{"formula": "tetragonal OPoTh", "sg": "No. 129", "xc": "optPBE-vdW", "harmonic mean of the directional hole effective masses [m0]": 0.305}
{"formula": "tetragonal CaLa₂Pt₂", "sg": "No. 127", "case": "neutral Pt interstitial (Ptᵢ), 30-atom simulation cell", "xc": "HISS", "DOS within ~0.4 eV of E_F [states/eV per atom]": 0.591}
{"formula": "trigonal BeCl₆SbTl", "sg": "No. 143", "case": "ultrathin sheet, 1-layer slab", "xc": "rev-vdW-DF2", "remark": "doubtful", "electron effective mass [m0]": 2.52}
{"formula": "tetragonal CuPt₃Sc₂Si₄", "sg": "No. 115", "case": "neutral Pt-on-Sc antisite (PtSc), 40-atom simulation cell", "xc": "HSE06", "DOS within ~0.4 eV of E_F [states/eV per atom]": 0.306}
{"formula": "cubic Ag₄O₄STe", "sg": "No. 198", "case": "Ag-site Cd (CdAg) (3-fold site), 1/16 substitution", "xc": "vdW-DF2", "remark": "doubtful: it includes the strain energy of another functional's geometry", "substitution energy E_sub [eV]": -0.49}
{"formula": "trigonal Ag₃InMg₂", "sg": "No. 164", "xc": "r2SCAN", "atomic volume [Å³/atom]": 18.5}
{"formula": "B8 MgTe", "case": "Mg-site Ta (TaMg), 1/36 substitution", "xc": "N12", "remark": "doubtful: the moment doesn't fit the electron count, so bands are partly filled on this k-mesh", "total magnetic moment per cell [Bohr magnetons]": 2.499, "largest local spin magnetic moment μ_spin [Bohr magnetons]": 1.265}
{"formula": "tetragonal BaO₃Ti", "case": "Ti-site Hf (HfTi), 1/8 substitution", "experiment": "undoped BaO3Ti (tetragonal, P4mm): band gap 3.2 eV (approximate)", "xc": "optPBE-vdW", "calculated largest energy gap near the Fermi level [eV]": 2.029, "calculated ε(lowest unoccupied) − ε(highest occupied) [eV]": 2.029}